First-principles data

r²SCAN run on amorphous indium gallium oxide with an atomic In:Ga ratio of 1:1, In atom (bonded to 6 O; to 7 O without the defect; 2.05 Å from the defect) at an O vacancy (charge +2; the missing O was bonded to 3 In and 1 Ga; nearest metals In at 2.0 Å, In at 2.1 Å, Ga at 2.3 Å, In at 2.5 Å and Ga at 3.3 Å) (remark: not checked against measurements; a learned potential made the glass; without the cell's charged background, about 0.2 eV higher per unit of positive charge; with the core hole its sign may differ) finished: initial-state In 1s binding-energy shift (relative to its element's mean in the defect-free film) = 0.04 eV, initial-state In 1s binding-energy shift (relative to the same atom without the defect) = 0.25 eV
r²SCAN run on diffusion of the pair of substitutional W and a vacancy on Al sites along the Σ3 (111)[1-10] symmetric tilt grain boundary in CsCl-type IrAl (remark: not checked against measurements) finished: migration barrier (along [1-10]) = 2.09 eV, migration barrier (along [11-2]) = 2.09 eV, migration barrier in the easiest direction minus the bulk's = -1.96 eV, migration barrier in the easiest direction minus the bulk's, plus the segregation energy = -2.78 eV
PBEsol on r2SCAN geometries run on pristine Si(100) in the p(2×2) buckled-dimer reconstruction after an uptake of 3.4 HCl nm⁻², recoil ejection of H from the surface, H atom 0.52 Å below the topmost atom, with 1 H-Si bond to the surface, recoil along the outward surface normal, 1.18 nm² cell, 0 K (remark: the same calculation in r2SCAN missed its lab check on differences between elements' cohesive energies) finished: frozen-atom removal energy (to take neutral H far away with every atom frozen) = 3.52 eV
r²SCAN run on tetragonal (P42/nmc) HfO2 with Mg on 3.12% of the cation sites and Nb on 6.25% of the cation sites, stress-free, one quasi-random Hf29Nb2MgO64 cell (remark: not checked against measurements; the tetragonal cell is distorted, and is tetragonal only on average) finished: shortest edge of the pseudocubic cell = 5.057 Å, middle edge of the pseudocubic cell = 5.080 Å, longest edge of the pseudocubic cell = 5.223 Å
RPBE//r2SCAN+rVV10 run on otherwise adsorbate-free InN(101̄0) surface, reaction NH3(g) + C2H5* → NH2* + C2H6(g) (exchange with a surface group; the molecule's H atom bonds to the surface group's C atom, and the rest of the molecule stays on the surface) at a surface In atom, with an H-terminated N neighbour, 1.61 nm² supercell (remark: not checked against measurements; includes a rearrangement after desorption) finished: desorption energy of the gaseous product = -0.77 eV
r2SCAN+rVV10 run on clean (010)-oriented β-Ga₂O₃ slab, reaction GaCl3(PEt3)* + 3 H* (on O) → Ga vacancy holding 3 H + GaCl3(PEt3)(g) at a top Ga atom (originally bonded to 3 O), 1.37 nm² supercell (remark: not checked against measurements; a state may be metastable; the surface is metastable, as it has a lower form) finished: desorption energy of the etch product = 3.24 eV
r²SCAN run on amorphous indium zinc oxide with an atomic In:Zn ratio of 1:2, O atom (bonded to 2 In and 2 Zn; 3.34 Å from the defect) at an O vacancy (charge 0; the missing O was bonded to 2 In and 1 Zn; nearest metals Zn at 1.6 Å, In at 1.7 Å, In at 1.8 Å, In at 3.3 Å and Zn at 3.6 Å) (remark: not checked against measurements; a learned potential made the glass; with the core hole its sign may differ) finished: initial-state O 1s binding-energy shift (relative to its element's mean in the defect-free film) = 0.26 eV, initial-state O 1s binding-energy shift (relative to the same atom without the defect) = 0.16 eV
LDA run on Hf₀.₅Zr₀.₅O₂:(Sr,W) in the polar Pca2₁ phase, on 3.12% and 3.12% of cation sites respectively, zero external stress, one special quasi-random Hf₁₅Zr₁₅SrWO₆₄ cell, domain-wall-free switching with interchange of the spacer and polar layers (remark: not checked against measurements) finished: switching barrier = 45.4 meV per formula unit, energy of the reversed state relative to the start, with the dopants left in place = -0.2 meV per formula unit, spontaneous polarization (half the charge switched along c) = 55.7 μC/cm²
r2SCAN on HSE06 geometries run on AlN, nickel-for-aluminum substitution, charge 0, spin 3/2, about C3v symmetry, nucleus: Al with 4 N at 1.88 to 1.90 Å, 3.11 Å from the atom with the most spin, mean of 6 alike finished: quadrupole coupling eQVzz/h of ²⁷Al = 1.40 MHz, net spin on the atom (in its Voronoi cell) = 0.007 electrons
r2SCAN on r2SCAN+rVV10 geometries run on (0001) face of beta-Si₃N₄ bearing 6.0 NH₂ and 6.0 NH species per square nanometre, surface N atom (bonded to H and Si, and to Zr of the adsorbate; accepting an H bond from N; 0.1 Å above the adsorbate-free surface's top heavy atom) beside the adsorbed product of the step N-Zr(NEtMe)3* + NH3 → N-Zr(NH2)(NEtMe)2* + HNEtMe (earlier: Zr(NEtMe)4 binds at N-H and loses NEtMe as HNEtMe), 0.67 nm⁻² coverage (remark: the product may have lower forms) finished: Bader charge of N (ground state) = -1.81 e, Bader charge of N (with the core hole, counting its charge) = -1.48 e
r²SCAN run on Ir in Fm-3m, Ti-H pair (Ti on Ir's site and interstitial H), 108-site supercell, 4.30 Å apart, sharing 1 host neighbour, H beside 6 Ir (remark: not checked against measurements) finished: binding energy (positive if they attract) = 0.038 eV
PBEsol on rescaled r2SCAN geometries run on cubic AuAl₂ in #225, suspended (100)-oriented film, 0.8 nm in thickness,, conduction along [011] at 300 K, 5 layers of atoms, each face ending in aluminum (remark: not checked against measurements) finished: ballistic conductance per width = 10.0 G₀/nm, ballistic conductance per cross-sectional area = 0.970 ×10¹⁵ S/m², ratio to the bulk's ballistic conductance per area = 1.35, ratio to the bulk's conductivity (at the same constant relaxation time) = 0.937